First-principles data

| formula | case | functional | remark | result |
|---|---|---|---|---|
| Si(100)-(2×1):H (one H on each dimer atom) with 1.7 H per nm² replaced by F | reaction H(surface) + 1/2 F2(g) → F(surface) + 1/2 H2(g), 1.18 nm² supercell | r2SCAN+rVV10 | this method missed its lab check on metals | mean reaction energy (from zero up to this coverage) -3.83 eV |
| F-covered Ru(0001) at a coverage of 4.0 F atoms/nm², starting from the clean surface | reaction F(g) → F(surface), 0.76 nm² supercell | rev-vdW-DF2//r2SCAN+rVV10 | r2SCAN+rVV10 missed its lab check | mean reaction energy (from zero up to this coverage) -4.27 eV |
| (10-10)-oriented wurtzite ZnO with 0.7 HCl/nm² adsorbed on a previously adsorbate-free surface | reaction HCl(g) → HCl(surface, split or whole), 1.34 nm² supercell | rev-vdW-DF2//r2SCAN+rVV10 | not checked against measurements | mean reaction energy (from zero up to this coverage) -1.97 eV |
| previously bare (111) facet of bixbyite-phase In2O3 on which O atoms at an areal density of 6.8 nm⁻² have each been replaced with 2 F | reaction O(surface) + 2 HF(g) → 2 F(surface) + H2O(g), 1.78 nm² supercell | RPBE//r2SCAN+rVV10 | not checked against measurements; a rebuilt layer, which a real surface needn't reach | mean reaction energy (from zero up to this coverage) -1.03 eV; mean reaction energy (from 5.1 per nm² up to this coverage) -0.83 eV |
| amorphous HfO2 with 6.7 OH per nm², after adsorbing 0.8 HF per nm² | reaction HF(g) → HF(surface, split or whole), 1.20 nm² cell | rev-vdW-DF2//r2SCAN+rVV10 | not checked against measurements; a rebuilt layer, which a real surface needn't reach; one patch of a glass that a learned potential made | mean reaction energy (from zero up to this coverage) -1.53 eV |
| rearranged form of bare β-Si3N4(0001), after replacing 2 N by 3 O at 0.7 places per nm² | reaction 2 N(surface) + 3/2 O2(g) → 3 O(surface) + N2(g), 1.50 nm² cell | rev-vdW-DF2//r2SCAN+rVV10 | not checked against measurements; its edge-sharing tetrahedra may be unusually reactive | mean reaction energy (from zero up to this coverage) -9.95 eV |
| hydroxylated β-Ga2O3(010), with 5.8 terminal OH and 5.8 bridging OH per nm², after adsorbing 5.8 HCl per nm² | reaction HCl(g) → HCl(surface, split or whole), 1.37 nm² cell | RPBE//r2SCAN+rVV10 | not checked against measurements; a rebuilt layer, which a real surface needn't reach | mean reaction energy (from zero up to this coverage) -0.67 eV; mean reaction energy (from 4.4 per nm² up to this coverage) -1.28 eV |
| initially bare rutile TiO2(110), after replacing 5.2 O per nm² by 2 Br each | reaction O(surface) + 2 HBr(g) → 2 Br(surface) + H2O(g), 1.15 nm² cell | rev-vdW-DF2//r2SCAN+rVV10 | not checked against measurements; a rebuilt layer, which a real surface needn't reach; sensitive to the slab's thickness | mean reaction energy (from zero up to this coverage) -0.42 eV; mean reaction energy (from 3.5 per nm² up to this coverage) 0.19 eV |
| N-covered Cu(111) at a coverage of 9.1 N atoms/nm², starting from the clean surface | reaction NH3(g) → N(surface) + 3/2 H2(g), 0.66 nm² supercell | rev-vdW-DF2//r2SCAN+rVV10 | r2SCAN+rVV10 missed its lab check; a rebuilt layer, which a real surface needn't reach | mean reaction energy (from zero up to this coverage) 1.78 eV |
| α-cristobalite SiO2(101) bearing 4.9 single silanols per nm², after substitution of 3.7 OH per nm² by Cl | reaction OH(surface) + 1/2 Cl2(g) → Cl(surface) + 1/2 O2(g) + 1/2 H2(g), 1.63 nm² supercell | HSE06//r2SCAN+rVV10 | not checked against measurements | mean reaction energy (from zero up to this coverage) 1.82 eV |
| N-covered Mo(100) at a coverage of 15.2 N atoms/nm², starting from the clean surface | reaction N(g) → N(surface), 0.79 nm² supercell | r2SCAN+rVV10 | this method missed its lab check; a rebuilt layer, which a real surface needn't reach; r2SCAN+rVV10's magnetism here may be an artefact | mean reaction energy (from zero up to this coverage) -6.39 eV |
| initially bare Al(110), after adsorbing 1.1 F per nm² | reaction HF(g) → F(surface) + 1/2 H2(g), 0.90 nm² cell | rev-vdW-DF2//r2SCAN+rVV10 | r2SCAN+rVV10 missed its lab check | mean reaction energy (from zero up to this coverage) -1.63 eV |
| F-covered W(110) at a coverage of 21.2 F atoms/nm², starting from the clean surface | reaction 1/2 F2(g) → F(surface), 0.85 nm² supercell | rev-vdW-DF2//r2SCAN+rVV10 | r2SCAN+rVV10 missed its lab check; a rebuilt layer, which a real surface needn't reach | mean reaction energy (from zero up to this coverage) -3.63 eV; mean reaction energy (from 14.2 per nm² up to this coverage) -3.19 eV |
| H adsorbed on clean RuAl(110), coverage 8.0 nm⁻² | reaction H(g) → H(surface), 1.00 nm² supercell | rev-vdW-DF2//r2SCAN+rVV10 | r2SCAN+rVV10 missed its lab check; r2SCAN+rVV10's magnetism here may be an artefact | mean reaction energy (from zero up to this coverage) -3.14 eV |
| N-covered Ge(100) at 1.6 N atoms/nm², starting from the clean p(2×2) buckled-dimer surface | reaction NH3(g) → N(surface) + 3/2 H2(g), 1.28 nm² supercell | rev-vdW-DF2//r2SCAN+rVV10 | r2SCAN+rVV10 missed its lab check on metals; a rebuilt layer, which a real surface needn't reach | mean reaction energy (from zero up to this coverage) 1.08 eV |
| initially bare NiAl(110), after adsorbing 1.1 F per nm² | reaction F(g) → F(surface), 0.92 nm² cell | RPBE//r2SCAN+rVV10 | r2SCAN+rVV10 missed its lab check | mean reaction energy (from zero up to this coverage) -4.39 eV |